Simulation summary

[RPBE on r²SCAN geometries] Bi atom occupying an Ni site in amorphous Ni50Ta50, averaged over the different sites (remark: not checked against measurements; a learned potential made the glass; some hops end in hardly any well; only 1 site gave a value; sites were chosen for an easy hop of the host's atom): barrier to hop into a neighbouring Ni vacancy = 2.22 eV